We ran r²SCAN on a neutral O vacancy in TaVO5 in Pnma (O-rich) and found that its defect formation energy is 4.53 eV.
We ran r2SCAN+rVV10 on RbSn30MoSe32 in P1 and found that its volume is 27.2 Å³ per atom.
We ran r²SCAN on Sr2Si3O8 in P2_1/c and found that its shear modulus is 33 GPa and its Young's modulus is 79 GPa.
We ran r²SCAN on Ba4AgTa3O12 in R-3m and found that its net moment is 0.00 μB per atom.
We ran r²SCAN on an Er4Mg3Si2(130) slab in Cmmm and found that its work function is 3.52 eV.
When Al8CrW11O48 in P2 is calculated with r²SCAN, the energy of formation is -2.56 eV per atom.
We ran r2SCANh on Cu15ZnB16PSe31 in P1 and found that its density is 5.65 g/cm³ and its energy above competing phases is 32 meV/atom.
We ran HSE06 on ordered Mg0.25Zn0.75NH2F in P1 and found that its energy of formation is -1.15 eV per atom.
When Zn23Be2S24 in P1 is calculated with DD-r2SCANH with spin-orbit coupling, the calculated band gap is 3.29 eV.
We ran r²SCAN on an ordered K0.25Na0.75(20-21) slab in P6_3/mmc and found that its surface energy is 0.18 J/m².
When neutral v_O in Pb3CdRu4O14 in R-3m is calculated with r2SCAN+U, the change of the net moment by a vacancy is 2.15 μB.
We ran HSE06 on Sr2BiNiO6 in P2_1/c and found that its calculated least direct gap is 1.04 eV.
When LaAg2GaSe4 in I222 is calculated with HSE06, the volume is 24.8 Å³ per atom.
Experiment gives Zn2GeO4 (R-3) a band gap of 4.68 eV. When Zn2GeO4 in P4122 is calculated with HSE06, the calculated band gap is 3.71 eV.
We ran r²SCAN on Ba2VN3 in Cmce and found that its energy of formation is -1.30 eV per atom.
When Sc15Ga5Sn4 in Cmcm is calculated with r²SCAN, the shear modulus is 58 GPa and the Young's modulus is 139 GPa.
We ran LDA on BaAg2Au3 in P6/mmm and found that its net moment is 0.00 μB per atom.
When Hf2ZrPbB5 in P-6m2 is calculated with r²SCAN, the bulk modulus is 125 GPa.
When Sr8Ca7CrO16 in Cm is calculated with r2SCAN0, the density is 4.44 g/cm³ and the energy above competing phases is 69 meV/atom.
When V2Mn in P-3m1 is calculated with r²SCAN, the largest atomic moment is 2.23 μB, the magnetisation is 0.00 T and the size of the spin polarisation at Fermi level is 0.00 %.
We ran r²SCAN on H_i in CoSnGe in F-43m and found that its binding energy of one added H atom is -0.60 eV, its volume that one added H atom takes up is 3.8 Å³ and its change of the cell's net moment with one H atom added is 0.00 μB.
We ran r²SCAN on BaLaSc6Au8Ge8 in P3 and found that its bulk modulus is 90 GPa.
We ran HSEsol on EuBi11O11(SO3)6F in P1 and found that its density is 7.73 g/cm³ and its energy above competing phases is 115 meV/atom.
When K2Ti3Sb2Te2 in P-3m1 (orbitals: K Sb Te Ti) is calculated with r2SCAN+rVV10, the depth of a free layer's highest filled level below the vacuum's is 2.80 eV, the step in the vacuum level across a free layer is 0.00 eV, the calculated excess of a free layer's band gap over the crystal's is 0.00 eV, the net moment of a free layer is 5.2 μB per nm² and the exfoliation energy is 33.2 meV/Å².
When chalcopyrite CuAlS2 in I-42d is calculated with the study of doping limits (r2SCAN, against HSE06's band edges), the p-type doping limit above the valence-band top is -0.28 eV and the n-type doping limit below the conduction-band bottom is 1.48 eV.
We ran RPBE on a ReCoAlSi(110) slab in F-43m (slab: large) and found that its adsorption energy of H2O by RPBE is -0.32 eV.
When a RbZn2VMoO8(001) slab in P-1 is calculated with r²SCAN, the adsorption energy of H2O on a metal or metalloid ion is -0.78 eV, the adsorption energy of NH3 on a metal or metalloid ion is -0.57 eV and the adsorption energy of H2O on a metal or metalloid ion less that of NH3 is -0.21 eV.
We ran r²SCAN on NaAsTe in R-3 and found that its density is 3.93 g/cm³, its energy above competing phases is 15 meV/atom and its cohesive energy is 2.64 eV/atom.
When a K2Cr4O13(101) slab in P2_1/c (spin polarisation off) is calculated with r²SCAN, the ionization potential is 7.81 eV.
We ran r²SCAN on a neutral Fe vacancy in Ti2FeCo3Ga2 in Pn-3m (Fe-rich) and found that its defect formation energy is 0.67 eV.
When Lu2ScSi2 in P4/mbm is calculated with r²SCAN, the density is 7.19 g/cm³, the energy above competing phases is 13 meV/atom, the cohesive energy is 5.19 eV/atom and the states at Fermi level is 0.63 per eV per atom.
We ran HSE06 on Ga2SbAsSe2 in P3m1 and found that its calculated band gap is 1.58 eV.